r²SCAN+rVV10 run on monoclinic AuBr3Rb [C2/m] finished: hole effective mass along the b axis = 0.18 m_e, m* of holes at 7° from the c-axis = 0.32 m_e, valence-band hole effective mass at an angle of 7° to the reciprocal axis a* = 1.4 m_e
r²SCAN+rVV10 run on rhombohedral GeK3S8U3 [R-3m] finished: spin polarization P of the electric current = 100 %
DFT (r2SCAN) run on tetragonal BaCa2Sr9 [P4/mmm] finished: Ba atomic magnetic moment μ(Ba) = 0.05 μ_B, Ca atomic magnetic moment μ(Ca) = 0.07 μ_B
r²SCAN+rVV10 run on rhombohedral Cr2GeMnTe6 [R3] finished: μ_0M = 0.41 T, degree of spin polarisation at the Fermi energy = 63 %
r²SCAN+rVV10 run on rhombohedral BrOU [R-3m] finished: shortest U–O bond length = 2.32 Å, shortest U–Br bond length = 3.04 Å
r²SCAN+U run on tetragonal O3PbV finished: modulus of elasticity in shear = 44.8 GPa, elastic modulus = 109 GPa, negative ratio of transverse to axial strain = 0.22, mass per unit volume = 7.42 g/cm³, inverse volume compressibility = 46.8 GPa, universal anisotropic index = 3.0
r²SCAN+rVV10 run on Ag7Te3Se [Cm] finished: ω_p = 2.60 eV, r.m.s. Fermi speed = 3.96 ×10⁵ m/s, ρ·λ = 31.2 ×10⁻¹⁶ Ω m², ω_p,min = 2.03 eV, ħω_p (max) = 3.10 eV, best-axis ρλ = 22.8 ×10⁻¹⁶ Ω m²
DFT (r2SCAN) run on MgAgIn14 [P4/mmm] finished: shortest Ag–In bond length = 3.19 Å, smallest indium–indium separation d_min = 3.21 Å, shortest Mg–In bond length = 3.23 Å
DFT (r2SCAN) run on orthorhombic Al3La2Zn5 [Ibam] finished: E_f = -0.46 eV atom⁻¹
DFT (r2SCAN) run on orthorhombic dicalcium plumbide [Pnma] finished: cell volume per atom = 32.6 Å³ per atom
r²SCAN+rVV10 run on triclinic C21H17N [P-1] finished: shortest C–H bond length = 1.08 Å, shortest C–N bond length = 1.28 Å, smallest carbon–carbon separation d_min = 1.38 Å
r²SCAN+rVV10 run on monoclinic F2OSn2 [C2/m], Mössbauer signal from 119Sn nuclei finished: site-averaged isomer shift δ_IS (CaSnO3 or SnO2 reference) = 3.21 mm/s
r²SCAN+rVV10 run on RbYbSiS4 [P212121] finished: average Bader volume per Rb atom = 28.4 Å3, average Bader volume per Yb atom = 14.7 Å3, average Bader volume per Si atom = 5.3 Å3, average Bader volume per S atom = 31.5 Å3
hybrid DFT (HSE06) run on CsSbTeO6 [P312] finished: calculated smallest direct band-gap energy E_g,dir = 4.72 eV, calculated fundamental gap including spin–orbit effects = 4.50 eV, calculated lowest direct bandgap including spin-orbit interaction = 4.71 eV
DFT (r2SCAN) run on tetragonal AuHf2Ti [P4/mmm] finished: E_f = -0.28 eV atom⁻¹
DFT (r2SCAN) run on orthorhombic Hf3Zr13 [Amm2] finished: DOS at E_F = 0.73 per eV per atom